Formula & Space group & System & Theory & Remark & Result \\
\hline
ZrNbCN & Pmm2 & point defect Se_N (next to 4 Nb and 2 Zr), 1-in-8 replacement & MACE-MPA-0 (machine-learned potential) & - & substitution energy E_sub 2.97 eV \\
(1 1 0) CsCl-type LaAg surface & Pm3̄m & slab thickness = 13.3 Å & MACE-MPA-0 (machine-learned potential) & - & surface energy γ 0.71 J m-2 \\
PdSeS & P3m1 & Cl substituting for S, 1 in 9 & rev-vdW-DF2 & - & density of states within about 0.4 eV of the Fermi energy 0.411 states/eV per atom \\
(0 1 0) Sc₂CoSiGe surface & C2/m & slab thickness = 5.9 Å & DFT-LDA & - & density of states within about 0.2 eV of the Fermi energy 0.961 states/eV per atom \\
CaTiGe₂O₇ & C2 & point defect P_O (site 2 of 4), 1-in-21 replacement & DD-r2SCANH & - & computed widest band gap in the vicinity of the Fermi level 3.265 eV; computed HOMO-LUMO gap 3.265 eV; total spin moment ms of the cell 1 μB; maximum spin magnetic moment on a single atom 0.403 μB \\
(0 1 0) Tl₂HgSe₂ surface & Pbam & slab thickness = 22.8 Å & rev-vdW-DF2 & - & electron affinity (EA) 4.43 eV \\
PdTe & R3m & - & r2SCAN meta-GGA & - & cell parameter a 11.20 Å; c 3.770 Å \\
LiUBO₅ & P2₁/c & point defect Vac_O⁰ (site 2 of 5), simulation box of 32 atoms & r2SCAN meta-GGA & doubtful: the moment doesn't fit the electron count, so bands are partly filled on this k-mesh & total spin moment ms of the cell 1.215 μB; maximum spin magnetic moment on a single atom 1.483 μB \\
(0 0 1) FeCr₂S₄ surface & C2/m & slab thickness = 15.3 Å & r2SCAN meta-GGA & - & surface energy γ -0.08 J m-2 \\
Zr₄Ir₃PtGa₂Al₂ & Imm2 & - & PET-OMAD-S (machine-learned potential) & - & heat of formation -0.82 eV atom⁻¹ \\
Ru₂PN₃ & Pm & - & OFR2 & - & density of states within about 0.4 eV of the Fermi energy 0.374 states/eV per atom; mixing enthalpy with respect to Pnnm RuN₂ and Pnnm RuP₂ 112.5 meV/atom \\
Hf₃TiS₄Se₄ & Cm & freestanding sheet, 1-layer & MVS & - & electron effective mass 0.54 mₑ \\
Ta₄FeCo & I422 & point defect Vac_Co⁰, simulation box of 24 atoms & r2SCAN meta-GGA & - & mean outward relaxation of the nearest neighbours around the defect -0.012 Å; largest host-atom relaxation distance 0.024 Å \\
YScAlInN₄ & P2/m & - & r2SCAN meta-GGA & - & average volume per atom 11.7 A^3/atom \\
(0 0 1) MnCu₂Zn₆ surface & C2/m & slab thickness = 11.3 Å & r2SCAN meta-GGA & not the ground state & average nearest-neighbour interatomic distance 2.593 Å; z_max − z_min of the slab's atomic positions 9.538 Å; minimum atomic pair distance r_min 2.521 Å \\
(0 1 0) MgPdGa surface & Pnma & slab thickness = 6.3 Å & r2SCAN+SOC & doubtful: it includes the strain energy of another functional's geometry & surface energy γ 1.17 J m-2 \\
(112̄0) ordered In₀.₂₅Al₀.₇₅As surface & P3m1 & slab thickness = 8.2 Å & N12-SX & - & computed Eg (direct) 2.348 eV \\
Ta₄Ga₂N & Pbam & point defect Vac_Ta⁰ (15-fold site), 28 atoms per supercell, pure elements as reference & r2SCAN meta-GGA & - & energy of formation 2.54 eV \\
Mg2ScPd3 & P4/mmm & neutral Pd vacancy (next to 8 Mg and 6 Pd), 48-atom cell & HSE06 hybrid DFT & - & density of states within about 0.4 eV of the Fermi energy 0.361 states/eV per atom \\
Bi₂Si₃O₉ & P6₃/m & - & PBEsol+D3 & doubtful: it includes the strain energy of another functional's geometry & heat of formation -2.30 eV atom⁻¹ \\
(1 1 0) ordered Mg₀.₅Zn₀.₅Sc surface & Fm3̄m & slab thickness = 9.7 Å & DFT (PBEsol) & - & density of states within about 0.2 eV of the Fermi energy 1.144 states/eV per atom \\
Zn₂SiO₅ & Cm & point defect Cu_Zn, 1-in-8 replacement & r2SCAN meta-GGA & - & total spin moment ms of the cell 1 μB; maximum spin magnetic moment on a single atom 0.646 μB \\
Ga5Al3P6As2 & Cm & Zn substituting for Al (next to 3 As and 1 P), 1 in 6 & r2SCAN meta-GGA & - & cell parameter a 12.93 Å; unit-cell edge length b 3.866 Å; c 13.58 Å; average of the 4 shortest interatomic distances from the doping site 2.412 Å; volume change per atom -0.248 % \\
ordered AlP₀.₈₇₅As₀.₁₂₅ & Amm2 & point defect Hg_Al (site 6 of 6), 1-in-16 replacement & DFT (PBEsol) & - & substitution energy E_sub 2.18 eV \\
BaIrPtO₆ & P312 & point defect Ptᵢ⁰, 27 atoms per supercell, pure elements as reference & DFT (PBEsol) & - & energy of formation 0.44 eV \\
La₅TlSe₃S & Cm & - & SOGGA & - & heat of formation -1.69 eV atom⁻¹ \\
Si₂GeO₆ & C2 & - & rigid-ion Morse (force field) & - & polycrystalline shear modulus in the Voigt-Reuss-Hill approximation 32.17 GPa; E_VRH 69.87 GPa; mixing enthalpy with respect to P3221 SiO₂ and P3221 GeO₂ 7.776 meV/atom; ν_VRH 0.086; longitudinal wave speed cL in a polycrystal 4.850 km/s; polycrystalline shear wave velocity 3.264 km/s \\
Ti2Pt9Ge & P4/mmm & neutral Ti vacancy, 24-atom cell, from the pure elements & HSE06 hybrid DFT & doubtful: it includes the strain energy of another functional's geometry & energy of formation 4.18 eV \\
chalcopyrite CdGeAs₂ & I4̄2d & point defect Nb_Cd, 1-in-10 replacement & r2SCAN+D3(BJ) & - & total spin moment ms of the cell 1.074 μB; maximum spin magnetic moment on a single atom 0.661 μB \\
BeLa3CrS7 & P63 & - & r2SCAN+rVV10 & not the ground state & maximum spin magnetic moment on a single atom 2.860 μB \\
ordered Ga₀.₅Al₀.₅O & R3̄m & point defect F_O, 1-in-14 replacement & r2SCAN+D4 & - & substitution energy E_sub 0.12 eV \\
SrCa₅Zn₆ & Cmmm & - & r2SCAN meta-GGA & - & average volume per atom 25.1 A^3/atom \\